First-principles data

a free-standing (100) film of 6 cation layers cut from antipolar orthorhombic (Pbca) Hf0.5Zr0.5O2, indexed on a 10.0 × 5.2 × 5.1 Å cell, Hf and Zr in alternate planes, with 1 × (O replaced by NH) on each face per 27 Å² cell | one-shot HSE06 on r²SCAN+rVV10 orbitals and geometries (remark: not checked against measurements; sensitive to the arrangement of H) | change in ionization potential relative to the bare film (from the bulk VBM, averaged over both surfaces): -0.84 eV
vacuum-separated ZrO<sub>2</sub> (001) slab containing 6 cation layers and constructed from the monoclinic structure (space group P21/c), with 3 H2O taken up on each face per 27 Å² cell | one-shot HSE06 on r²SCAN+rVV10 orbitals and geometries (remark: not checked against measurements; some molecules are loosely bound and turn easily; sensitive to the arrangement of H) | change in ionization potential relative to the bare film (from the bulk VBM, averaged over both surfaces): -1.01 eV